According to DFT-HSE06, CdBeTe2 [Pmn21] has an optical permittivity ε$_{opt}$ of 7.10, a refractive index n of 2.66, an optical birefringence of 0.098, a sub-bandgap reflectance of 0.206 and an α$_{e}$ of 17.8 Å³ per formula unit.